When GaAgSr (space group C2/m) is calculated with DFT-r2SCAN, the Sr 4d projected DOS at the Fermi level (states/eV per Sr atom) is 0.43, the Ag 4d projected DOS at the Fermi level (states/eV per Ag atom) is 0.036, the Ga 4s projected DOS at the Fermi level (states/eV per Ga atom) is 0.030 and the Ga 4p projected DOS at the Fermi level (states/eV per Ga atom) is 0.48. When AgTiZr₄ (space group P4/mmm) is calculated with DFT-r2SCAN, the Zr 4d projected DOS at the Fermi level (states/eV per Zr atom) is 0.84, the Ti 3d projected DOS at the Fermi level (states/eV per Ti atom) is 1.49 and the Ag 4d projected DOS at the Fermi level (states/eV per Ag atom) is 0.056. We ran DFT-r2SCAN on Zn₃AgCa₂ (space group Cm) and found that its Ca 3d projected DOS at the Fermi level (states/eV per Ca atom) is 0.65, its Ag 4d projected DOS at the Fermi level (states/eV per Ag atom) is 0.035 and its Zn 3d projected DOS at the Fermi level (states/eV per Zn atom) is 0.005. When AuRhSr₂C (space group P4/mmm) is calculated with DFT-r2SCAN, the Sr 4d projected DOS at the Fermi level (states/eV per Sr atom) is 0.31, the Rh 4d projected DOS at the Fermi level (states/eV per Rh atom) is 0.30, the Au 5d projected DOS at the Fermi level (states/eV per Au atom) is 0.023 and the C 2p projected DOS at the Fermi level (states/eV per C atom) is 0.29. When AuCa₂SrBa (space group P4/mmm) is calculated with DFT-r2SCAN, the Ba 5d projected DOS at the Fermi level (states/eV per Ba atom) is 0.95, the Sr 4d projected DOS at the Fermi level (states/eV per Sr atom) is 0.84, the Ca 3d projected DOS at the Fermi level (states/eV per Ca atom) is 0.38 and the Au 5d projected DOS at the Fermi level (states/eV per Au atom) is 0.028. We ran DFT-r2SCAN on LaZr2Zn9 (space group R-3m) and found that its La 5d projected DOS at the Fermi level (states/eV per La atom) is 0.76, its La 4f projected DOS at the Fermi level (states/eV per La atom) is 0.095, its Zr 4d projected DOS at the Fermi level (states/eV per Zr atom) is 1.11 and its Zn 3d projected DOS at the Fermi level (states/eV per Zn atom) is 0.011. We ran DFT-r2SCAN on Nb₂Hf₃B₆ (space group Cmmm) and found that its Hf 5d projected DOS at the Fermi level (states/eV per Hf atom) is 0.39, its Nb 4d projected DOS at the Fermi level (states/eV per Nb atom) is 0.69 and its B 2p projected DOS at the Fermi level (states/eV per B atom) is 0.065. We ran DFT-r2SCAN on InHfIr₂ (space group I4/mmm) and found that its Ir 5d projected DOS at the Fermi level (states/eV per Ir atom) is 0.19, its Hf 5d projected DOS at the Fermi level (states/eV per Hf atom) is 0.23, its In 5s projected DOS at the Fermi level (states/eV per In atom) is 0.022 and its In 5p projected DOS at the Fermi level (states/eV per In atom) is 0.13. We ran DFT-r2SCAN on Ti6ZnC4 (space group Cmcm) and found that its Ti 3d projected DOS at the Fermi level (states/eV per Ti atom) is 0.54, its Zn 3d projected DOS at the Fermi level (states/eV per Zn atom) is 0.027 and its C 2p projected DOS at the Fermi level (states/eV per C atom) is 0.061. We ran DFT-r2SCAN on Al₃Ga₄InLa₂ (space group P4̄m2) and found that its La 5d projected DOS at the Fermi level (states/eV per La atom) is 0.63, its La 4f projected DOS at the Fermi level (states/eV per La atom) is 0.16, its In 5s projected DOS at the Fermi level (states/eV per In atom) is 0.079, its In 5p projected DOS at the Fermi level (states/eV per In atom) is 0.14, its Ga 4s projected DOS at the Fermi level (states/eV per Ga atom) is 0.073 and its Ga 4p projected DOS at the Fermi level (states/eV per Ga atom) is 0.16. We ran DFT-r2SCAN on BaPtCu2 (space group R3m) and found that its Ba 5d projected DOS at the Fermi level (states/eV per Ba atom) is 0.52, its Pt 5d projected DOS at the Fermi level (states/eV per Pt atom) is 0.30 and its Cu 3d projected DOS at the Fermi level (states/eV per Cu atom) is 0.15. When IrIn5 (space group Pmma) is calculated with DFT-r2SCAN, the Ir 5d projected DOS at the Fermi level (states/eV per Ir atom) is 0.35, the In 5s projected DOS at the Fermi level (states/eV per In atom) is 0.079 and the In 5p projected DOS at the Fermi level (states/eV per In atom) is 0.23. When NbTiZr₂O (space group P4/mmm) is calculated with DFT-r2SCAN, the Zr 4d projected DOS at the Fermi level (states/eV per Zr atom) is 0.62, the Ti 3d projected DOS at the Fermi level (states/eV per Ti atom) is 0.97, the Nb 4d projected DOS at the Fermi level (states/eV per Nb atom) is 0.97 and the O 2p projected DOS at the Fermi level (states/eV per O atom) is 0.021. When RhZr₄Ge (space group I422) is calculated with DFT-r2SCAN, the Zr 4d projected DOS at the Fermi level (states/eV per Zr atom) is 0.92, the Rh 4d projected DOS at the Fermi level (states/eV per Rh atom) is 0.45, the Ge 4s projected DOS at the Fermi level (states/eV per Ge atom) is 0.015 and the Ge 4p projected DOS at the Fermi level (states/eV per Ge atom) is 0.17. We ran DFT-r2SCAN on Ga₉Rh₄Y₁₁ (space group Cmmm) and found that its Y 4d projected DOS at the Fermi level (states/eV per Y atom) is 0.56, its Rh 4d projected DOS at the Fermi level (states/eV per Rh atom) is 0.29, its Ga 4s projected DOS at the Fermi level (states/eV per Ga atom) is 0.024 and its Ga 4p projected DOS at the Fermi level (states/eV per Ga atom) is 0.34. We ran DFT-r2SCAN on Au₄HfMg (space group C2/m) and found that its Hf 5d projected DOS at the Fermi level (states/eV per Hf atom) is 0.66 and its Au 5d projected DOS at the Fermi level (states/eV per Au atom) is 0.044. When Rh₆Mg₅Sc (space group Cmmm) is calculated with DFT-r2SCAN, the Sc 3d projected DOS at the Fermi level (states/eV per Sc atom) is 0.22 and the Rh 4d projected DOS at the Fermi level (states/eV per Rh atom) is 0.51. When HfY₂Ge₂ (space group P4/mbm) is calculated with DFT-r2SCAN, the Y 4d projected DOS at the Fermi level (states/eV per Y atom) is 0.55, the Hf 5d projected DOS at the Fermi level (states/eV per Hf atom) is 1.35, the Ge 4s projected DOS at the Fermi level (states/eV per Ge atom) is 0.008 and the Ge 4p projected DOS at the Fermi level (states/eV per Ge atom) is 0.19. When Au₅CuMg₂ (space group Pbam) is calculated with DFT-r2SCAN, the Cu 3d projected DOS at the Fermi level (states/eV per Cu atom) is 0.13 and the Au 5d projected DOS at the Fermi level (states/eV per Au atom) is 0.080. When Au₄Mg₂CaSr (space group R3̄m) is calculated with DFT-r2SCAN, the Sr 4d projected DOS at the Fermi level (states/eV per Sr atom) is 0.58, the Ca 3d projected DOS at the Fermi level (states/eV per Ca atom) is 0.39 and the Au 5d projected DOS at the Fermi level (states/eV per Au atom) is 0.040. When Co₆HfAs₄ (space group P6̄m2) is calculated with DFT-r2SCAN, the Hf 5d projected DOS at the Fermi level (states/eV per Hf atom) is 0.29, the Co 3d projected DOS at the Fermi level (states/eV per Co atom) is 0.41, the As 4s projected DOS at the Fermi level (states/eV per As atom) is 0.026 and the As 4p projected DOS at the Fermi level (states/eV per As atom) is 0.14. When Bi₃Mg₄ (space group I4̄3d) is calculated with r2SCAN+rVV10, the Bi 6s projected DOS at the Fermi level (states/eV per Bi atom) is 0.007 and the Bi 6p projected DOS at the Fermi level (states/eV per Bi atom) is 1.28. We ran DFT-r2SCAN on Ti₃CuS₆ (space group R3̄) and found that its Cu 3d projected DOS at the Fermi level (states/eV per Cu atom) is 0.15, its Ti 3d projected DOS at the Fermi level (states/eV per Ti atom) is 0.96 and its S 3p projected DOS at the Fermi level (states/eV per S atom) is 0.11. When Ni₂CaSiAs (space group I4mm) is calculated with DFT-r2SCAN, the Ca 3d projected DOS at the Fermi level (states/eV per Ca atom) is 0.37, the Ni 3d projected DOS at the Fermi level (states/eV per Ni atom) is 0.81, the Si 3p projected DOS at the Fermi level (states/eV per Si atom) is 0.38, the As 4s projected DOS at the Fermi level (states/eV per As atom) is 0.037 and the As 4p projected DOS at the Fermi level (states/eV per As atom) is 0.42.